DFT results

## hydroxylated (101) face of α-cristobalite (SiO2) bearing 4.9 Q³ silanols per nm², etch step (*O)3Ti(OH) + HCl(g) → (*O)3TiCl + H2O(g) (HCl replacing OH; Ti in place of the reacting Si atom), supercell cross-section 1.63 nm²
r²SCAN+rVV10 results
remark: this method missed its lab check on barriers; a higher saddle may lie on the way; the saddle covers only a later part of the step; the saddle covers only part of the step
reverse barrier (from the adsorbed products): 0.25 eV

## regular O site near the interface between amorphous InGaZnO4 and amorphous SiO2 on top of it, 2.2 Å into the amorphous InGaZnO4 from interface 2, total charge +1, reaction: O-H → H on another O, sought towards the channel's middle
r2SCAN meta-GGA results
remark: one path at one site in one model; the products have a lower arrangement; not checked against measurements
reverse barrier: 0.45 eV
reaction energy (final less initial state): 0.20 eV

## Si dangling orbital (•Si≡Ge2O) in the near-interface region of HfO2/SiO2 on (001)-oriented Si0.75Ge0.25 strained to the Si lattice, 0.4 Å into the Si0.75Ge0.25 from interface 4, the lower (001) face of Si0.75Ge0.25 against SiO2, total charge 0, reaction: Si• + NH3 → Si-NH2 + H
RPBE results
remark: one path at one site in one model; the bonds that change differ from those named; the end was held apart, and is no minimum; the released atom ends up bonded, not free; a doubtful saddle; no saddle lies above both ends; not checked against measurements
reverse barrier: 0.00 eV

## chlorinated α-Al2O3(0001) (terminal Cl: 5.1 nm⁻², bridging OH: 5.1 nm⁻²), etch step *AlCl + *O + HF(g) + H2O(g) → *AlCl-F + *O-H + H2O(g) (HF splitting its H-F bond over AlCl and O, with H2O as the proton's relay), supercell cross-section 1.37 nm²
HSE06-D3(BJ)//r²SCAN+rVV10 results
remark: not checked against measurements; a barrierless path may exist; a higher saddle may lie on the way; the saddle covers only a later part of the step; the saddle covers only part of the step
reverse barrier (from the adsorbed products): 0.60 eV

## Si2N2O on Si(001), Si dangling bond (backed by three Si, a centre of the Pb family) near the interface, 0.8 Å into the Si from interface 1, total charge 0, reaction: Si• + H2 → Si-H + H
r²SCAN+rVV10 results
remark: one path at one site in one model; the released atom ends up bonded, not free; an end point may not be fully relaxed; more than one step, with one saddle converged; the products have a lower arrangement; the same calculation in HSE06 missed its lab check
reverse barrier: 0.68 eV

## β-Si3N4(0001) terminated with 6.0 NH2/nm² and 6.0 NH/nm², etch step (*N)2SiF2 + H(g) → (*N)SiF2• + *NH (H• breaking the Si-N back bond, from the N side; once the site has reacted with 1 HF; the site also has a dative bond to *NH2), 1.50 nm^2 surface supercell
r²SCAN+rVV10 results
remark: this method missed its lab check on barriers; its electronic state is in doubt; semilocal DFT tends to lower or remove radicals' barriers
reverse barrier: 0.49 eV

## H-terminated Si(001)-2×1 (except at the reaction site), reaction SnH3* + H* → SnH2* + H2(g) (elimination from an adsorbed fragment; the group's H leaves with the other site's H) at the two atoms of one dimer (Ge-SnH3 and Ge-H), slab area 2.36 nm² per cell
HSE06-D3(BJ)//r²SCAN+rVV10 with a ωB97M-V cluster correction results
remark: not checked against measurements; the path's product lies well above the lowest
reverse barrier (from the adsorbed products): 0.16 eV
overall barrier (largest rise from any state to a later one, desorption included): 1.90 eV

## a regular Ge-Ge bond near the interface of GeO2 on Ge(001), 1.1 Å into the Ge from interface 1, total charge +1, reaction: Ge-H-Ge → Ge-Ge + H on a nearby anion
HISS results
remark: one path at one site in one model; more than one step, with one saddle converged; the products have a lower arrangement; not checked against measurements
reverse barrier: 1.62 eV

## otherwise H-covered Si(001)-2×1, reaction BH2* + H* → BH* + H2(g) (elimination from an adsorbed fragment; the group's H leaves with the other site's H) at the two atoms of one dimer (Si-BH2 and Si-H), 2.36 nm² cell
ωB97M-V//r²SCAN+rVV10 results
remark: not checked against measurements; the path's product lies well above the lowest
reverse barrier (from the adsorbed products): 0.82 eV

## a Si dangling bond (backed by three Si) near the interface of HfO2 on Si(001), 0.6 Å into the Si from interface 1, the upper (001) face of Si against HfO2, total charge +1, reaction: among the atoms of Si-H + H on an anion, a step that breaks Si-H and O-H and forms Si-H and O-H
HISS results
remark: one path at one site in one model; a more direct path may be much lower; the end differs between HSE06 and r2SCAN; the same calculation in HSE06 missed its lab check
reverse barrier: 1.54 eV

## Re(0001) with 5.7 Cl per nm² on its terrace, etch step *ReCl4 + *Cl → ReCl5(g) (the Re is an adatom, and takes Cl from the terrace), 1.05 nm² cell
r²SCAN+rVV10 results
remark: not checked against measurements; a structure isn't fully relaxed; the saddle may be that of another motion
reverse barrier (from the adsorbed products): 0.20 eV

## dangling bond of N3≡Ga• type near the Al0.25Ga0.75N(0001)/Al2O3 interface, 0.9 Å into the Al0.25Ga0.75N from interface 1, the Ga face, (0001), of Al0.25Ga0.75N against Al2O3, total charge 0, reaction: Ga-H + H2O → Ga-OH + H2
r²SCAN+rVV10 results
remark: one path at one site in one model; the products have a lower arrangement; not checked against measurements
reverse barrier: 0.80 eV
reaction energy (final less initial state): -0.03 eV

## threefold-coordinated C atom with one dangling bond and three Si neighbours, near the interface between SiO2 and the polar (0001) and (000-1) faces of 4H-SiC (model no. 3), 0.8 Å into the 4H-SiC from interface 2, the C face, (000-1), of 4H-SiC against SiO2, total charge +1, reaction: C-H → bare C + H in a nearby bond
HISS results
remark: one path at one site in one model; the bonds that change differ from those named; the same calculation in HSE06 missed its lab check
reverse barrier: 0.97 eV

## bare bixbyite In2O3(111), reaction Hf(NMe2)4 → Hf(NMe2)3* + NMe2* (dissociative adsorption), periodic surface cell, 1.78 nm²
HSE06-D3(BJ)//r²SCAN+rVV10 results
remark: r2SCAN+rVV10 missed its lab check on barriers; a higher saddle may lie on the way; charge probably enters the slab's conduction band, so it's sensitive to the k-mesh and method; the saddle covers only a later part of the step
reverse barrier: 1.06 eV

## regular O site near the interface between amorphous InGaZnO4 and amorphous HfO2 on top of it, 4.0 Å into the amorphous InGaZnO4 from interface 1, total charge +1, reaction: O-H → H on another O, sought towards the channel's middle
r2SCAN meta-GGA results
remark: one path at one site in one model; may include a change elsewhere in the stack; not checked against measurements
reverse barrier: 0.70 eV

## an O vacancy near the interface of amorphous HfO2 on amorphous In2O3, 0.3 Å into the amorphous In2O3 from interface 2, total charge 0, reaction: the O vacancy + H2 → 2 H on its cations
r2SCAN meta-GGA results
remark: one path at one site in one model; an end point may not be fully relaxed; not checked against measurements
reverse barrier: 0.77 eV